trigonal Sn3S5Se (P3m1, No. 156) | PBEsol+D3(BJ) | conduction-band effective mass 0.35 m_e
H2NiSO5 (C2/c), +2% uniaxial strain along [001], other dimensions held | PBE (remark: doubtful) | conduction-band effective mass 4.67 m_e
monoclinic Lu3InO6 (Pm, No. 6) | r²SCAN | conduction-band effective mass 0.39 m_e
Al4HfTiO10 (Amm2), +2.4% biaxial strain in the (001) plane, other dimensions held | r²SCAN (remark: doubtful) | conduction-band effective mass 3.84 m_e
wurtzite cadmium telluride | PBE+D4 | conduction-band effective mass 0.06 m_e; vs lab value: CdTe (F-43m): electron mass = 0.11 m_e (298 K)
monoclinic TiZr2HfO8 (Pm, No. 6), -2.25% biaxial strain in (100), no Poisson relaxation | PBEsol (remark: doubtful) | conduction-band effective mass 3.28 m_e
hexagonal GaInS2 (P-6m2, No. 187) | PBE+D4 | conduction-band effective mass 0.15 m_e
β-silicon nitride, +1.5% biaxial strain in (0001), no Poisson relaxation | PBE | conduction-band effective mass 0.74 m_e; vs lab value: Si3N4 (amorphous): electron mass = 0.5 m_e (film, approximate value)
tetragonal yttrium tantalate (YTaO4) (P-4m2, No. 115), at p = 6 GPa | PBE (remark: doubtful) | conduction-band effective mass 0.66 m_e
matlockite PbFCl, +3% biaxial strain in (001), no Poisson relaxation | RPBE | conduction-band effective mass 0.50 m_e
trigonal TiSi2C3 (P3m1, No. 156), -2.25% biaxial strain in (0001), no Poisson relaxation | LDA | conduction-band effective mass 0.87 m_e
aluminium chloride (AlCl3), two-dimensional crystal, isotropic in-plane strain of +1% | r²SCAN (remark: doubtful) | conduction-band effective mass 1.50 m_e
lead selenite (PbSeO3), two-dimensional crystal, isotropic in-plane strain of +1.5% | LDA | conduction-band effective mass 1.09 m_e
orthorhombic Al2In2AsSb3 (Pmm2, No. 25) | PBE | conduction-band effective mass 0.04 m_e
In2ScAlN4 (Cm) | r²SCAN | conduction-band effective mass 0.21 m_e
monoclinic Ga4TeSeS2 (Pm, No. 6) | rSCAN (remark: doubtful) | conduction-band effective mass 0.35 m_e
orthorhombic GeSi2O6 (C222, No. 21), constrained to the SnSi2O6 lattice | vdW-DF-cx | conduction-band effective mass 0.58 m_e
10H-silicon carbide (P3m1, No. 156) | PBE | conduction-band effective mass 0.49 m_e; vs lab value: SiC (α, wurtzite, P63mc): electron mass = 0.6 m_e
orthorhombic Sn5Cd3O8 (Imm2, No. 44) | PBE+D3(BJ) (remark: doubtful: the gap is so narrow that the bands may be inverted) | conduction-band effective mass 1.50 m_e
tetragonal SnHfMg2O6 (P4/mmm, No. 123) | mBJ | conduction-band effective mass 0.39 m_e
trigonal Au6Cs4S5 (P31m, No. 157), +3% biaxial strain parallel to (0001) | PBEsol+D3(BJ) (remark: doubtful: it relaxed to a cell whose proportions differ from the given one's by over 8%) | conduction-band effective mass 0.79 m_e
rutile GeO2 (P42/mnm), at 12 GPa | PBE+SOC | conduction-band effective mass 0.27 m_e
trigonal Ga3InS4 (P3m1, No. 156) | PBE+D3(BJ) | conduction-band effective mass 0.18 m_e
tetragonal HfZrPb2O6 (P4/mmm, No. 123) | PBE (remark: doubtful) | conduction-band effective mass 0.28 m_e
rhombohedral Al3Sc4N7 (R-3m, No. 166), -3% biaxial strain parallel to (0001) | PBEsol | conduction-band effective mass 0.32 m_e
AlBN2 (P-3m1) | rev-vdW-DF2 | conduction-band effective mass 0.83 m_e
orthorhombic KCNS (Pbcm, No. 57) | PBEsol (remark: doubtful: the result may have an error that comes from the set-up or the analysis) | conduction-band effective mass 0.92 m_e
α-vanadium(V) oxide (Pmmn, No. 59), -3.6% biaxial strain in (001), no Poisson relaxation | r²SCAN | conduction-band effective mass 3.61 m_e
orthorhombic Zr3HfO8 (Amm2, No. 38) | PBE | conduction-band effective mass 0.86 m_e
rhombohedral HfMg2GeO6 (R3, No. 146) | PBE | conduction-band effective mass 0.45 m_e
monoclinic InCu2ScO4 (C2/m, No. 12), -1% biaxial strain parallel to (001) | LDA | conduction-band effective mass 0.51 m_e
hexagonal CaFCl (P63/mmc, No. 194), uniaxially strained by +1.5% along [1-100], zero transverse strain | PBE+D3 | conduction-band effective mass 0.55 m_e